Simulation summary

| compound | symmetry | system | method | result |
|---|---|---|---|---|
| Ga2InN3 | R3, no. 146 | - | DFT (PBE) | a 5.787 Å; cell parameter along the c axis 16.31 Å; density 6.241 g/cc; mean NN distance 1.999 Å; smallest first-neighbour distance of gallium 1.941 Å; longest center-to-vertex distance in the Ga coordination polyhedron 2.046 Å |
| Al2B4N5P | Cm, no. 8 | under an applied pressure of 1 GPa | r2SCAN+rVV10 | a 14.52 Å; lattice parameter b 2.574 Å; cell parameter along the c axis 8.184 Å; density 2.351 g/cc; mean NN distance 1.543 Å; smallest first-neighbour distance of aluminum 1.738 Å |